compound & symmetry & case & method & axial stress under uniaxial loading (tensile positive) [GPa] \\
\hline
CuAgNiCo & Pmm2, no. 25 & uniaxial [001] strain of +1% & PBEsol & 1.603 \\